formula, symmetry, case, method, electron band mass [mₑ]
Ga2Al3P3As2, Cm, -3% biaxial strain in the (100) plane, PBE+D3, 0.35
TaNbP2O10, Pm, -, DFT-PBEsol, 1.51
rhombohedral SnGe5N8, R-3m, "ε_[1-100] = +2%, uniaxial", DFT-PBEsol, 0.13
monoclinic K2P4S7, C2/c, -, WC, 1.03
hexagonal Al2BN3, P6_3mc, at 4 GPa, DFT-PBEsol, 0.50
kyawthuite (BiSbO4), C2/c, "[010], [001] shear strain component = +3.6%", DFT-PBEsol, 0.71
tetragonal Sc2TaNbO8, I-4, (001)-plane biaxial strain: -1%, DFT-r2SCAN, 2.49
hexagonal BiBr3, P6_322, (0001)-plane biaxial strain: -3%, rev-vdW-DF2, 0.57